r2SCAN meta-GGA gives La3Pt2Ge4 (C2/m) a volume-normalised absorption cross-section of a small spherical particle in water over 400–700 nm of 16 μm²/μm³ and a volume-normalised absorption cross-section of a small spherical particle in water over 700–1350 nm of 6.1 μm²/μm³.
r2SCAN+rVV10 gives K4TlNp3Se8 (R-3m) a mean atomic volume of 30 Å^3/atom.
r2SCAN meta-GGA gives MgRh4Sn3 (I4/mmm, tetragonal) a minimum rhodium–tin bond distance d_min of 2.73 Å and a minimum magnesium–rhodium bond distance d_min of 2.79 Å.
r2SCAN meta-GGA predicts that CeNi4Al (Cmmm, orthorhombic) has an average Bader charge of Ce of 1.41 e, an average Bader charge of Ni of -0.78 e and an average Bader charge of Al of 1.70 e.
r2SCAN meta-GGA gives Mg4IrPtSn2 (P-6m2, hexagonal) an ε″ (interband, 3 eV) of 11 and an ε″ (interband, 5 eV) of 7.7.
r2SCAN meta-GGA gives La5Ir2Sb (I4/mcm, tetragonal) an average Bader charge of La of 1.20 e, an average Bader charge of Ir of -2.09 e and an average Bader charge of Sb of -1.80 e.
r2SCAN meta-GGA gives C10H18CdO9 (C2/c) a r²SCAN energy gap without spin-orbit interaction of 4.28 eV.
r2SCAN+rVV10 predicts that Tl2UCl5F (Cm, monoclinic) has a mean Tl Bader volume of 31.6 Å^3, a mean U Bader volume of 18.3 Å^3, a mean Cl Bader volume of 30.3 Å^3 and a mean F Bader volume of 18.2 Å^3.